Calculated properties

Compound & Space group & System & Theory & out-of-plane strain normal to (0001) [%] \\
\hline
CdZnSn$_2$O$_6$ & R3 & -1.6% biaxial strain in the (0001) plane & PBE & 1.512 \\
Ga$_3$PAs$_2$ & P3m1 & -0.75% biaxial strain in the (0001) plane & PBE & 0.313 \\
Nb3AlC2 & P63/mmc & -2% biaxial strain in the (0001) plane & r2SCAN & 1.488 \\
RhCo & P-6m2 & -1% biaxial strain in the (0001) plane & PBE & 0.632 \\
Fe$_2$Ni & P-3m1 & -1% biaxial strain in the (0001) plane & PBE & 0.542 \\
ordered Mg$_{0.5}$Zn$_{0.5}$O & R-3m & -1.5% biaxial strain in the (0001) plane & LDA & 0.985 \\
C2Si & P3m1 & -1.2% biaxial strain in the (0001) plane & PBE & 0.247 \\
Cr$_2$SbTe & P-6m2 & -1.2% biaxial strain in the (0001) plane & r2SCAN & 1.152 \\
BaAlSi & P-6m2 & -1.5% biaxial strain in the (0001) plane & r2SCAN & 0.763 \\
CuSn & P6/mmm & +1.2% biaxial strain in the (0001) plane & PBEsol & -1.707 \\
Y$_3$AlO$_6$ & R3 & -1.6% biaxial strain in the (0001) plane & PBEsol & 1.759 \\
CuPt-ordered InSb$_{0.5}$As$_{0.5}$ & - & -2.4% biaxial strain in the (0001) plane & PBEsol & 1.543 \\